{"compound": "protolytic elimination of CH4 from BI2CH3 + HI to form BI3 in the gas phase", "method": "transition-state theory with Eckart tunneling on CCSD(T)//ωB97X-D3(BJ)", "remark": "the same calculation in ωB97M-V missed its lab check on rates; its basis overbinds saddles with such heavy atoms, so the barrier is probably too low", "base-10 logarithm of the limiting high-pressure rate constant k∞ in cm³ molecule⁻¹ s⁻¹ at 100 °C": -30.0, "base-10 logarithm of the limiting high-pressure rate constant k∞ in cm³ molecule⁻¹ s⁻¹ at 200 °C": -26.7, "base-10 logarithm of the limiting high-pressure rate constant k∞ in cm³ molecule⁻¹ s⁻¹ at 300 °C": -24.5, "base-10 logarithm of the limiting high-pressure rate constant k∞ in cm³ molecule⁻¹ s⁻¹ at 400 °C": -22.9}
{"compound": "Sn–N bond-breaking step in wet etching of surface-oxidized tin nitride by aqueous H2O2 (Sn(OH)3-NHSn(OH)3 cluster, no O–O scission)", "system": "3 further explicit waters, etchant at 1 mol/L, a path on which the metal first binds the new group", "method": "LC-ωPBE-D3(BJ)/SMD//B3LYP-D4", "remark": "this method missed its lab check; the metal has fewer neighbors than in many solids, so may react far more easily than its film; the metal may hold too few waters; ωB97M-V's barriers on metals are below measured ones; forms with a further bridge, which can be much lower, were left out", "Gibbs free energy of activation ΔG‡ at 25 °C for the greatest climb from the reactants or any previously reached minimum [kJ mol⁻¹]": 63.6, "log10 of the per-bond transition state theory rate in s⁻¹ at 25 °C in 1 M etchant": 1.7}
{"compound": "a Si dangling bond (backed by two C and one O) with added H near the interface of SiO2 on 3C-SiC(001)", "system": "0.8 Å into the 3C-SiC from interface 2", "method": "hybrid DFT (HSE06)", "remark": "one site in one model", "M_tot (spin) for charge state 0 [μB]": 0.00}
{"compound": "quartz-type germanium(IV) oxide", "system": "Al at the Ge position complexed with F at the O position, charge +1, spin 1/2, about C1 symmetry, nucleus: O with 1 Al at 1.69 Å and 1 Ge at 1.73 Å, 2.76 Å from the atom with the most spin", "method": "PBEsol on HSE06 geometries", "remark": "HSE06, which gave the structure, may spread the hole too far", "Fermi contact hyperfine coupling a_iso of ¹⁷O [MHz]": -6.15, "anisotropic ¹⁷O hyperfine coupling constant b (A∥ = a + 2b) [MHz]": -22.1, "oxygen-17 quadrupole coupling constant (QCC) [MHz]": -4.72, "atomic spin population (Voronoi partitioning) [electrons]": 0.145}